Calculations on ordered YSc0.5Al0.5N2 (Pmmm) with HSE06 yield a density ρ of 5.096 g/cm³, a nearest-neighbor distance averaged over all atoms of 2.286 Å, a lattice parameter a of 3.279 Å, a cell length b of 4.644 Å, a length of lattice vector c of 6.544 Å and an average Al-site bond length (6 nearest neighbors) of 2.278 Å.
With r2SCAN, we obtain for S2TlY (R-3m) a density ρ of 5.656 g/cm³, a nearest-neighbor distance averaged over all atoms of 2.878 Å, a lattice parameter a of 4.019 Å, a length of lattice vector c of 22.50 Å and an average S-site bond length (3 nearest neighbors) of 2.756 Å. In experiments on it, a = 4.04, c = 22.47 Å (alpha-NaFeO2 type).
With r2SCAN, we obtain for Ag2Ba4CoCuN2 (I4/mmm) a density ρ of 6.257 g/cm³, a nearest-neighbor distance averaged over all atoms of 2.556 Å, a lattice parameter a of 8.231 Å and an average Ba-site bond length (2 nearest neighbors) of 2.910 Å.
Calculations on Ga2SbSe2Te2 (Cm) with r2SCAN yield a density ρ of 5.304 g/cm³, a nearest-neighbor distance averaged over all atoms of 2.565 Å, a lattice parameter a of 11.33 Å, a cell length b of 6.559 Å, a length of lattice vector c of 8.019 Å and an angle β between the conventional lattice vectors a and c of 134.9 deg.
With HSE06, we obtain for BaLi2Te2 (I4/mmm) a density ρ of 4.766 g/cm³, a nearest-neighbor distance averaged over all atoms of 2.956 Å, a lattice parameter a of 4.403 Å and an average Li-site bond length (8 nearest neighbors) of 2.944 Å.
With r2SCAN, we obtain for ordered In0.25Ga0.75Sb (P3m1) a density ρ of 5.530 g/cm³, a nearest-neighbor distance averaged over all atoms of 2.682 Å, a lattice parameter a of 4.398 Å, a length of lattice vector c of 14.54 Å and an average Sb-site bond length (4 nearest neighbors) of 2.706 Å.
With HSE06, we obtain for Cl6FeIn (P-1) a density ρ of 3.380 g/cm³, a nearest-neighbor distance averaged over all atoms of 2.413 Å, a lattice parameter a of 6.230 Å, a cell length b of 6.230 Å, a length of lattice vector c of 6.659 Å and an average Cl-site bond length (2 nearest neighbors) of 2.468 Å.
Calculations on ordered Ge0.5Si0.5 (Iba2) with r2SCAN yield a density ρ of 4.268 g/cm³, a nearest-neighbor distance averaged over all atoms of 2.368 Å, a lattice parameter a of 6.789 Å, a cell length b of 6.796 Å, a length of lattice vector c of 6.794 Å and a mean distance between the Si site and its first-shell neighbors of 2.368 Å.
Calculations on SrLaAu2P2 (P-3m1) with r2SCAN yield a density ρ of 8.267 g/cm³, a nearest-neighbor distance averaged over all atoms of 2.737 Å, a lattice parameter a of 4.295 Å, a length of lattice vector c of 8.580 Å and an average Au-site bond length (3 nearest neighbors) of 2.482 Å.
With r2SCAN, we obtain for Ba3Sc2WO9 (P-3m1) a density ρ of 6.563 g/cm³, a nearest-neighbor distance averaged over all atoms of 2.151 Å, a lattice parameter a of 5.823 Å, a length of lattice vector c of 7.149 Å and an average Sc-site bond length (6 nearest neighbors) of 2.126 Å.
Calculations on C3GeSnZr3 (Amm2) with PBEsol yield a density ρ of 5.615 g/cm³, a nearest-neighbor distance averaged over all atoms of 2.233 Å, a lattice parameter a of 3.547 Å, a cell length b of 7.668 Å, a length of lattice vector c of 10.89 Å and a mean distance between the Zr site and its first-shell neighbors of 2.185 Å.
With r2SCAN, we obtain for α-RbN3 (I4/mcm) a density ρ of 2.840 g/cm³, a nearest-neighbor distance averaged over all atoms of 1.657 Å, a lattice parameter a of 6.314 Å, a length of lattice vector c of 7.478 Å and an average Rb-site bond length (8 nearest neighbors) of 3.097 Å. In the lab, it shows a density of 2.788 g/cm³ (293 K) and a = 6.31, c = 7.519 Å (X-ray diffraction).